According to ωB97M(2) with measured sublimation enthalpies, Mo(CH2CHCH2)4(g) + 6 O2(g) → Mo(s) + 12 CO(g) + 10 H2(g) (remark: the same calculation in ωB97M-V missed its lab check) has a ΔH(298 K) of reaction of -16.18 eV.